r2SCAN run on SrPd2Ga (R-3m), neutral Ga vacancy (site 1 of 2), 48-atom cell finished: DOS near EF (about ±0.4 eV) = 0.389 states/eV per atom